DFT results

Calculations on the titanium tungsten nitride Ti$_{2}$W$_{2}$N$_{3}$ in I4/mmm with LDA yield a formation energy from the elements of -1.38 eV/atom.
With PBEsol, we obtain for Cd2 Se1 Te3 Zn2 in R3m a formation energy from the elements of -0.40 eV/atom.
Calculations on ScNiAl$_{2}$ intermetallic in Cmcm with LDA yield a formation energy from the elements of -0.69 eV/atom.
With r2SCAN+D3(BJ), we obtain for the yttrium selenide Y$_{2}$Se$_{3}$ in R-3m a formation energy from the elements of -2.14 eV/atom.
Calculations on the sodium zirconium fluoride Na$_{2}$ZrF$_{6}$ in P-62m with PBEsol yield a formation energy from the elements of -3.35 eV/atom.
Calculations on F2 La1 Lu3 N2 Se2 in Cm with PET-MAD-S 1.6 (machine-learned potential) yield a formation energy from the elements of -2.60 eV/atom.
With r²SCAN, we obtain for B1 Na1 O4 Zr1 in I-4 a formation energy from the elements of -2.81 eV/atom.
Calculations on Mg$_{3}$Sc$_{6}$HfTi$_{2}$ intermetallic in Cmmm with HSE06 yield a formation energy from the elements of 0.00 eV/atom.
Calculations on MnRh$_{2}$Al$_{3}$ intermetallic in P4/mmm with MS1 yield a formation energy from the elements of -0.90 eV/atom.
With HSE06, we obtain for the magnesium hafnium arsenide MgHfAs$_{2}$ in R-3m a formation energy from the elements of -0.91 eV/atom.
Calculations on Br1 I1 Li2 in I-42d with PBEsol yield a formation energy from the elements of -1.51 eV/atom.
Calculations on HfIr intermetallic in P4/mmm with HSE06 yield a formation energy from the elements of -1.01 eV/atom. When HfIr (phase not stated) is measured, the formation enthalpy is -196.1 kJ/mol (crystal structure not reported).